Simulation summary

Within optB88-vdW, Ni₂CoSn in Fm-3m is found to have a calculated energy band gap of 0.00 eV.
In2GaYN4 in Pm (at 6 GPa) was studied in HSE06@PBE, where its calculated energy band gap equals 1.83 eV.
Within DFT-PBEsol, W₂Ti₂SeSTe₆ in Pm (+1.5% biaxial strain in the (001) plane) is found to have a calculated energy band gap of 0.00 eV.
PdPtAl4 in R-3m (at 7.5 GPa) was studied in DFT (LDA), where its calculated energy band gap equals 0.00 eV.
ordered InSe₀.₅S₀.₅ in Pmn2₁ (at 2 GPa) was studied in HSE06@PBE, where its calculated energy band gap equals 1.14 eV.
TiSiO4 in P-6m2 was studied in HSEsol, where its calculated energy band gap equals 5.77 eV.
Within B3LYP, In₃GaSe₃S in P3m1 is found to have a calculated energy band gap of 1.59 eV.
Within PW91, SrCaTi₂O₆ in P4/mmm is found to have a calculated energy band gap of 1.91 eV.
HfZr3O8 in Pmm2 (+2.4% biaxial strain in the (100) plane, other dimensions held) was studied in DFT-r2SCAN, where its calculated energy band gap equals 4.62 eV.
Within SCAN, Pb₃HgVP₄ in P-43m (at 2 GPa) is found to have a calculated energy band gap of 0.00 eV.
Within mBJ, MgSiAs2O8 in Amm2 (+1% uniaxial strain along [010]) is found to have a calculated energy band gap of 3.91 eV.
Within DFT-r2SCAN, antifluorite Rb2Se in Fm-3m is found to have a calculated energy band gap of 2.20 eV.